{"formula": "AmO7RaTa2", "sg": "Immm", "xc": "r²SCAN", "absolute value of the spin moment μS at the Am site (SOC included) [Bohr magnetons]": 5.91}
{"formula": "Ba2H8O8Sn", "sg": "P2_1/c", "xc": "r²SCAN", "mean Bader effective charge QB of Ba [e]": 1.66, "mean Bader effective charge QB of Sn [e]": 2.59, "mean Bader effective charge QB of O [e]": -1.32, "mean Bader effective charge QB of H [e]": 0.58}
{"formula": "Rh6RuTi", "sg": "P4/mmm", "xc": "HSE06", "theoretical band-gap energy [eV]": 0.00}
{"formula": "Au2NiPd", "sg": "P4/mmm", "xc": "r²SCAN", "maximum integrated spin magnetization within an atomic sphere [Bohr magnetons]": 0.79}